formula	space group	case	functional	remark	result	experiment
Ir4Pt	I4/m	(110) surface, 4.3 Å film	DFT (PBEsol)	-	mean distance to the closest neighbouring atom 2.588 Å; film thickness (nucleus to nucleus) 3.065 Å; shortest interatomic distance d<sub>min</sub> 2.582 Å	-
trigonal HfSSe	No. 156	ultrathin sheet, 1 layer	PBE0@PBE	doubtful: the k-mesh, or the interpolation on it, may be too coarse	computed VBM–CBM gap 2.2 eV	-
tetragonal GaFeMo	No. 107	(100) surface, 7.1 Å film	revPBE	doubtful	electronic DOS in a window of about ±0.2 eV centered on the Fermi energy 1.033 states/eV per atom	-
Ag6InSn	P4/mmm	-	PET-MAD-S 1.6 (machine-learned potential)	-	average volume per atom 19 A^3/atom	-
InGaS3	R3c	(11-20) surface, 12.7 Å film	r2SCAN meta-GGA	-	mean distance to the closest neighbouring atom 2.292 Å; film thickness (nucleus to nucleus) 13.21 Å; shortest interatomic distance d<sub>min</sub> 2.207 Å	-
orthorhombic WNb	No. 67	(010) surface, 6.8 Å film	DFT (PBE)	doubtful: it includes the strain energy of another functional's geometry	surface energy per unit area 2.8 J/m^2	-
rock-salt YSb	Fm-3m	(001) surface, 12.4 Å film	PET-OMAD-S (machine-learned potential)	-	surface energy per unit area 0.6 J/m^2	-
trigonal Cd<sub>2</sub>CaP<sub>2</sub>	No. 164	(11-20) surface, 8.6 Å film	PBE+D3(BJ)	-	surface energy per unit area 1.0 J/m^2	-
tetragonal Si<sub>2</sub>GeC	No. 115	-	DFT-LDA	-	electronic DOS in a window of about ±0.4 eV centered on the Fermi energy 0.209 states/eV per atom	-
cubic Ti<sub>2</sub>Ni	No. 225	(111) surface, 6.7 Å film	DFT (PBE)	doubtful: it includes the strain energy of another functional's geometry	surface energy per unit area 1.6 J/m^2	-
zinc blende BP	No. 216	neutral B-on-P antisite defect, 54-atom cell	PBE+D3(BJ)	-	computed maximum gap around the Fermi energy 1.174 eV; computed energy separation between the highest filled and lowest empty states 0.000 eV	undoped BP (adamantine, F-43m): band gap 2.0 eV (300 K)
gamma-CuI	-	Te incorporated on the I sublattice, 1 in 16	DFT (PBE)	-	substitution energy 0.4 eV	-
rutile (TiO<sub>2</sub>)	-	(100) surface, 7.0 Å film	WC	-	electron affinity 5.6 eV	TiO2 (rutile, P42/mnm): electron affinity 4 eV
orthorhombic Ru<sub>2</sub>ClBr<sub>5</sub>	No. 38	S incorporated on the Br sublattice (site 3 of 3), 20% S	PBE+D3(BJ)	-	cell length a 5.816 Å; lattice constant b 10.96 Å; cell parameter along the c axis 6.215 Å; avg. dopant–NN distance (2 neighbors) 2.204 Å; ΔV<sub>atom</sub>/V<sub>atom</sub> -2.492 %	-
monoclinic GaInPAs	No. 8	(010) surface, 4.1 Å film	PET-OMat-S (machine-learned potential)	-	surface energy per unit area 0.4 J/m^2	-
wurtzite AlN	-	(10-10) surface, 8.1 Å film	HSE06 hybrid DFT	-	ionization potential 6.5 eV	AlN (P63mc): ionisation energy 9.5 eV (air-exposed epitaxial film, unchanged after sputter and anneal, synchrotron ARUPS)